## an extra Zn atom in amorphous AlN, charge 0, mean over cells' lowest sites
HSE06 on r2SCAN geometries results
remark: not checked against measurements; a learned potential made the glass
E_sol vs. isolated Zn atom: 0.27 eV

## interstitial Mo in phosphosilicate glass, one P to every eight Si, total charge +1, E_F halfway between the band edges, sample mean over cells with the metal at each cell's lowest-energy site
PBEsol on r2SCAN geometries results
remark: not checked against measurements; the glass is a bond-switching model; this method may prefer other sites
heat of solution relative to bulk Mo: 4.23 eV
E_sol vs. isolated Mo atom: -2.89 eV

## rhodium silicide (Pnma), B_i, preferred site, B from B2H6 with H2 evolution
PBEsol on rescaled r2SCAN geometries results
remark: not checked against measurements
solution energy E_sol excluding zero-point energy: 1.45 eV
energy of dissolution (r2SCAN ZPVE included): 1.10 eV

## ruthenium interstitial in amorphous Ta3N5, charge state 0, averaged over the lowest-energy site in each cell
r2SCAN+rVV10 on r2SCAN geometries results
remark: not checked against measurements; a learned potential made the glass; charge or spin leaves the guest in some cells; the glass settled further in some cells
heat of solution relative to bulk Ru: 0.42 eV
E_sol vs. isolated Ru atom: -6.25 eV

## nickel monoaluminide (Pm-3m), H bound to the Ni vacancy, H coordinated by 1 Ni, vacancy formation energy included, H referenced to gas-phase H2 and removed Ni to elemental Ni
DFT (r2SCAN) results
remark: not checked against measurements
solution energy E_sol excluding zero-point energy: 1.49 eV
ZPE-corrected solution energy: 1.54 eV

## an extra Ba atom in fluorosilicate glass (SiOF) with 7% F, charge 0, mean over cells' lowest sites
r2SCAN+rVV10 on r2SCAN geometries results
remark: not checked against measurements; the glass is a bond-switching model
heat of solution relative to bulk Ba: -1.21 eV
E_sol vs. isolated Ba atom: -3.41 eV

## interstitial Cu in OH-containing a-SiO2 at one OH group per six Si, total charge -1, E_F halfway between the band edges, sample mean over cells with the metal at each cell's lowest-energy site
DFT (r2SCAN) results
remark: not checked against measurements; the glass is a bond-switching model
heat of solution relative to bulk Cu: 3.22 eV
E_sol vs. isolated Cu atom: -0.67 eV

## TiAlN2 (I41/amd), F trapped at a vacancy of Ti, F next to 2 Ti and 5 N and 1 Al, one Al atom moved from its own site to a site of Ti, including the vacancy's formation, F taken from F2 gas, removed Ti referred to the pure element
r2SCAN+rVV10 on rescaled r2SCAN geometries results
remark: not checked against measurements
solution energy E_sol excluding zero-point energy: 2.63 eV
energy of dissolution (r2SCAN ZPVE included): 2.67 eV